WAsBr (P-6m2, no. 187) by LDA (VWN) → near-Fermi-level density of states (DOS, window half-width ≈ 0.2 eV) 0.772 states/eV per atom
platinum diphosphide (P-3m1, no. 164) by PBE+D3(BJ) → near-Fermi-level density of states (DOS, window half-width ≈ 0.2 eV) 0.349 states/eV per atom
ZnCd3N (Pm-3m, no. 221) by GGA-PBE → near-Fermi-level density of states (DOS, window half-width ≈ 0.2 eV) 0.473 states/eV per atom
MoRh3 (P63/mmc), on the lattice of MoCo3 by r²SCAN (remark: doubtful) → near-Fermi-level density of states (DOS, window half-width ≈ 0.2 eV) 0.600 states/eV per atom